DFT results

* In₆CN₂ (#12): HSE06 hybrid DFT formation energy 0.50 eV/atom